r²SCAN+SOC gives In3MgCa4 (R-3m, rhombohedral) a density of electronic states g(E) within roughly 0.4 eV on either side of the Fermi level of 0.462 states/eV per atom.
DFT (r2SCAN) gives Ni3Pd3FeMn (P4mm, tetragonal) a cell parameter a of 3.756 Å, a unit-cell edge length c of 7.312 Å, a theoretical density of 9.759 g/cm³, an average nearest-neighbour interatomic distance of 2.561 Å and an average distance from Mn to its 12 nearest neighbors of 2.613 Å.
DFT (r2SCAN) gives a neutral C vacancy (site 2 of 2) in Si7C3 (I-4m2) (50-atom cell) a density of electronic states g(E) within roughly 0.4 eV on either side of the Fermi level of 0.153 states/eV per atom.
DFT-PBEsol predicts that the (110) surface of Ba4SrAu5 (P4/mmm) (5.5 Å film) (remark: doubtful) has a density of electronic states g(E) within roughly 0.2 eV on either side of the Fermi level of 0.793 states/eV per atom.